First-principles data

first transition state in the aqueous cleavage of the Si-O bond of Si(CH=CH2)(CH3)2-OSiH3 (a cluster model of a silylated oxide or low-k film) by F⁻, 3 further explicit waters, etchant at 1 mol/L, associative path; at this point: Si-F forms by ωB97M-V/SMD//B3LYP-D4 => Wiberg bond order between the central Si and the leaving O 0.57, partial charge on the central Si from IAO population analysis 1.51 e, IAO charge q(O) of the leaving atom -1.01 e, Si-F Wiberg bond order (forming bond) 0.15
TS3 structure on the Si–O cleavage pathway of Si(OSiH$_{3}$)F$_{2}$-OSiH$_{3}$ (a molecular model of SiO$_{2}$) reacting with H$_{3}$PO$_{4}$ in water, 2 further explicit waters, etchant at 1 mol/L, associative path; at this point: Si-O breaks by ωB97M-V/SMD//B3LYP-D4 => Wiberg bond order between the central Si and the leaving O 0.18, partial charge on the central Si from IAO population analysis 2.04 e, IAO charge q(O) of the leaving atom -0.87 e
second transition state in the aqueous cleavage of the Si-O bond of Si(OH)2-O in the ring Si(OH)2O(SiH2O)4 (a cluster model of SiO2) by HO2⁻ (keeping its O-O bond), 3 further explicit waters, etchant at 1 mol/L, associative path; at this point: Si-O breaks by ωB97M-V/SMD//B3LYP-D4 => Wiberg bond order between the central Si and the leaving O 0.20, partial charge on the central Si from IAO population analysis 1.88 e, IAO charge q(O) of the leaving atom -1.02 e
the second intermediate in the aqueous cleavage of the Si-O bond of SiF3-OGa(OH)2(H2O) (a cluster model of a silicate of Ga) by HF with H3O⁺, 3 further explicit waters, etchant at 1 mol/L, its parts already together, associative path; at this point: adduct by ωB97M-V/SMD//B3LYP-D4 => Wiberg bond order between the central Si and the leaving O 0.62, partial charge on the central Si from IAO population analysis 2.07 e, IAO charge q(O) of the leaving atom -0.82 e
the first intermediate in the aqueous cleavage of the Si-O bond of SiF-O at a corner of the cage Si4O6, whose other corners bear H (a cluster model of SiO2) by water (helped by H3PO4), 3 further explicit waters, etchant at 1 mol/L, associative path; at this point: adduct by ωB97M-V/SMD//B3LYP-D4 => Wiberg bond order between the central Si and the leaving O 0.62, partial charge on the central Si from IAO population analysis 1.93 e, IAO charge q(O) of the leaving atom -1.01 e
second intermediate in the aqueous cleavage of the Si-O bond of Si(CH2CH2CF3)(OH)2-OSiH3 (a cluster model of a low-k film or a silane's monolayer) by water (helped by H3PO4), 3 further explicit waters, etchant at 1 mol/L, associative path; at this point: adduct by ωB97M-V/SMD//B3LYP-D4 => Wiberg bond order between the central Si and the leaving O 0.49, partial charge on the central Si from IAO population analysis 1.76 e, IAO charge q(O) of the leaving atom -0.99 e
second transition structure along the aqueous reaction pathway for water-induced Si–O scission in SiO$_{2}$ modeled as a Si(OSiH$_{3}$)F$_{2}$-OSiH$_{3}$ cluster, 6 further explicit waters, in pure water, associative path; at this point: 2 H transfers by ωB97M-V/SMD//B3LYP-D4 => Wiberg bond order between the central Si and the leaving O 0.71, partial charge on the central Si from IAO population analysis 1.96 e, IAO charge q(O) of the leaving atom -1.02 e
TS3 for H2O-mediated Si-O bond rupture in Si(OSiH$_{3}$)$_{2}$(OH)-OH, a cluster representing SiO$_{2}$, in aqueous solution, 3 further explicit waters, in pure water, associative path; at this point: H transfer by ωB97M-V/SMD//B3LYP-D4 => Wiberg bond order between the central Si and the leaving O 0.55, partial charge on the central Si from IAO population analysis 1.87 e, IAO charge q(O) of the leaving atom -0.76 e
first intermediate in the aqueous cleavage of the Si-O bond of Si(CH2Cl)(CH3)2-OSiH3 (a cluster model of a silylated oxide or low-k film) by water, 3 further explicit waters, in pure water, associative path; at this point: adduct by ωB97M-V/SMD//B3LYP-D4 => Wiberg bond order between the central Si and the leaving O 0.49, partial charge on the central Si from IAO population analysis 1.55 e, IAO charge q(O) of the leaving atom -1.01 e
transition state 2 of the Si(OH)F$_{2}$-OSi(OH)$_{3}$ + H$_{2}$F$_{3}$⁻ reaction in aqueous solution (Si–O scission, cluster model of SiO$_{2}$), 3 further explicit waters, etchant at 1 mol/L, associative path; at this point: H transfer by ωB97M-V/SMD//B3LYP-D4 => Wiberg bond order between the central Si and the leaving O 0.68, partial charge on the central Si from IAO population analysis 2.03 e, IAO charge q(O) of the leaving atom -1.03 e
first intermediate in the aqueous cleavage of the Si-O bond of Si(OH)3-OB(OH)3⁻ (a cluster model of borosilicate glass) by HF with H3PO4, 3 further explicit waters, etchant at 1 mol/L, its parts already together, associative path; at this point: adduct by ωB97M-V/SMD//B3LYP-D4 => Wiberg bond order between the central Si and the leaving O 0.55, partial charge on the central Si from IAO population analysis 1.91 e, IAO charge q(O) of the leaving atom -0.87 e, Wiberg bond order of the new Si–F bond 0.48
second transition state in the aqueous cleavage of the Si-O bond of Si(OSiH3)2(OH)-OSiH3 (a cluster model of SiO2) by HF with HCl, 3 further explicit waters, etchant at 1 mol/L, its parts already together, associative path; at this point: H transfer by ωB97M-V/SMD//B3LYP-D4 => Wiberg bond order between the central Si and the leaving O 0.53
first transition state in the aqueous cleavage of the Si-O bond of Si(C6H5)(OH)2-OSiH3 (a cluster model of a low-k film or a silane's monolayer) by F⁻, 3 further explicit waters, etchant at 1 mol/L, associative path; at this point: Si-F forms by ωB97M-V/SMD//B3LYP-D4 => Wiberg bond order between the central Si and the leaving O 0.61, partial charge on the central Si from IAO population analysis 1.80 e, IAO charge q(O) of the leaving atom -1.03 e, Si-F Wiberg bond order (forming bond) 0.25
first transition state in the aqueous cleavage of the Si-O bond of Si(OSiH3)(OH)2-OH (a cluster model of SiO2) by F⁻ with NH4⁺, 3 further explicit waters, etchant at 1 mol/L, its parts already together, associative path; at this point: Si-F forms by ωB97M-V/SMD//B3LYP-D4 => Wiberg bond order between the central Si and the leaving O 0.70, partial charge on the central Si from IAO population analysis 1.92 e, IAO charge q(O) of the leaving atom -0.88 e, Si-F Wiberg bond order (forming bond) 0.19
second transition state in the aqueous cleavage of the Si-O bond of Si-OH at a corner of the cube Si8O12, whose other corners bear H (a cluster model of SiO2) by HF2⁻, 3 further explicit waters, etchant at 1 mol/L, associative path; at this point: 2 H transfers by ωB97M-V/SMD//B3LYP-D4 => Wiberg bond order between the central Si and the leaving O 0.61, partial charge on the central Si from IAO population analysis 1.93 e, IAO charge q(O) of the leaving atom -0.77 e
the second intermediate in the aqueous cleavage of the Si-O bond of Si(CH2OH)(OH)2-OSiH3 (a cluster model of a low-k film or a silane's monolayer) by HF with H3O⁺, 3 further explicit waters, etchant at 1 mol/L, its parts already together, associative path; at this point: adduct by ωB97M-V/SMD//B3LYP-D4 => Wiberg bond order between the central Si and the leaving O 0.31, partial charge on the central Si from IAO population analysis 1.82 e, IAO charge q(O) of the leaving atom -0.84 e, Wiberg bond order of the new Si–F bond 0.53